Simulation summary

Crystal; Space group; System; Functional; Remark; Result
amorphous SiO2 surface bearing 4.1 OH groups per nm²; -; "reaction O-H* + (O)2AlCl* → (O)3Al* + HCl (later ligand exchange; following O-H* + AlCl3 → O-AlCl2* + HCl and then O-H* + O-AlCl2* → (O)2AlCl* + HCl; the grafted Al is bonded to two O and one OH of the surface), in-plane supercell area 1.45 nm²"; rev-vdW-DF2//r2SCAN+rVV10; "r2SCAN+rVV10 missed its lab check on barriers; one patch of a glass that a learned potential made"; "E_act 0.95 eV; reverse activation barrier measured from the adsorbed final state 0.00 eV; max(Ej − Ei) over all states i and later states j of the reaction path, including the desorbed state 1.36 eV"
reaction Ge(SiH3)2F-H + F⁻ (Ge-H cleavage, aqueous, SiGe cluster model); -; 3 additional explicit waters, etchant concentration 1 mol/L, associative mechanism, alternative to the lowest-energy path located; LC-ωPBE-D3(BJ)/SMD//B3LYP-D4; "this method missed its lab check; rough, as a constrained structure stands in for a saddle; ωB97M-V's barriers for Ge and SiGe are far above those from measured etch rates"; ΔG‡ at 25 °C (maximum rise in G from the reactants or any prior minimum) 162.0 kJ/mol
MoO2Cl2* → MoOCl2* + O* on Mo(321) already carrying 10.8 × 10¹⁴ H adatoms/cm²; -; slab cell with a surface area of 1.11 nm²; harmonic transition-state theory on r2SCAN+rVV10//rev-vdW-DF2; "the same calculation in rev-vdW-DF2 missed its lab check on clean surfaces' barriers; the layer rearranges into a higher form than its reference, and a lower one may exist; may be too fast, as any rise to the separated fragments isn't counted"; base-10 logarithm of the reaction probability per incident gas molecule at 300 °C, if not blocked by the layer 0.0
gas-phase dissociation RuCpMe(CO) → RuCpMe + CO; -; -; ωB97M-V//ωB97X-D3(BJ); "not checked against measurements; far from the other functionals"; bond strength (BDE, 0 K) 1.76 eV
the reaction Ru(Me-amd)2(CO)2* → Ru(Me-amd)(CO)2* + Me-amd* on Ru(0001) precovered with 5.0 H per nm²; -; 1.59 nm² cell, Me-amd: N,N'-dimethylacetamidinate; rev-vdW-DF2; "this method missed its lab check on clean surfaces' barriers; the search may have missed a lower arrangement of the layer; DFT didn't follow the whole path; the clean surface's value is doubtful"; ΔETS relative to the clean surface (gas-phase reference for both) 0.06 eV
amorphous In2O3 (a-In2O3); -; "In atom (bonded to 6 O; 3.46 Å from the defect) at interstitial H (charge +1; as a hydroxyl; nearest metals In at 2.7 Å, In at 2.8 Å, In at 3.1 Å, In at 3.2 Å and In at 3.2 Å)"; LAK on r2SCAN geometries; "such values missed their lab check, which had only other elements; a learned potential made the glass; includes a lasting rearrangement of the glass"; ¹¹⁵In quadrupolar coupling constant C_Q -260 MHz
pristine TiN(100); -; "reaction Mo(PhEt)2 → C16H19Mo* + H* (by C-H scission, on the surface's metal atoms; Mo(PhEt)2 = bis(ethylbenzene)molybdenum) at a full inhibitor layer of trimethoxy(propyl)silane (bound by Si(nPr)(OMe)3 → SiC5H13O2* + CH3O*; 1.7 per nm²), less one molecule per cell,, in-plane cell area 1.78 nm²"; optB88-vdW//r2SCAN+rVV10; "not checked against measurements; an unconfirmed saddle; its electronic state is in doubt"; "transition-state energy relative to the separated reactants 0.14 eV; reaction barrier from the adsorbed state 1.31 eV; ΔETS, inhibited minus uninhibited surface, each at its best site 0.25 eV"
tetragonal perovskite BTO; -; substitutional hydrogen impurity at the oxygen site, Wyckoff 1b site, 2-fold coordinated by Ti, mean neighbour distance 2.05 Å; DD-RSH-CAM; "the perfect host is probably unstable at 0 K; a further charge may be stable; this method missed its lab check"; "most positive stable charge state 1 e; lowest stable charge state q 0.00 e"
HfN; Fm-3m; Co migration by the vacancy mechanism, on N's site, paired with a vacancy of N, rich limits set by the pure elements or spontaneous vacancies, ignoring other compounds; DFT (r2SCAN); "this method missed its lab check; diffusion in real samples may be far faster"; "activation energy of diffusion with equilibrium vacancies, Hf-rich 2.96 eV; activation energy of diffusion with equilibrium vacancies, N-rich 3.84 eV"
SiO2 on Si(111); -; "O atom (bonded to 2 Si at 1.62 to 1.64 Å with an angle of 148°; 4.3 Å from the defect's centre; 1.0 Å into the amorphous SiO2 from the interface) at interstitial H (charge +1; 2.6 Å into the Si from the interface) in a stack"; PBEsol ΔSCF on HSE06 geometries; "atoms' shifts narrowly missed their lab check; one small model of the interface"; "O 1s core-level shift with respect to the mean binding energy in the interior of a-SiO2 without the defect -0.69 eV; O 1s binding energy shift due to initial-state effects, relative to the line averaged over the interior of the amorphous SiO2 before the defect is introduced 0.41 eV; final-state relaxation component of the oxygen 1s photoemission shift from the average line inside the amorphous SiO2 before the defect is introduced -1.10 eV"
AlHCl2 adsorbed on the Al-terminated Al3Ta(110) surface; -; -; detailed balance with unit sticking on RPBE//rev-vdW-DF2; the same calculation in rev-vdW-DF2 missed its lab check on binding energies; "log10 k_des (s⁻¹) at 200 °C 1.9; log10 k_des (s⁻¹) at 300 °C 4.5; log10 k_des (s⁻¹) at 400 °C 6.3"
SiCl(CH3)2(a) → Si(CH3)2(a) + Cl(a) on the Co(0001) facet; -; -; r2SCAN+rVV10//rev-vdW-DF2; not checked against measurements; energy of reaction with all species adsorbed separately -0.52 eV